compound  space group  case  functional  remark  ΔH relative to Pnnm [meV atom⁻¹]
monoclinic BeSe2  C2/m  at 2 GPa  PET-MAD-S 1.6 (machine-learned potential)  doubtful  66.34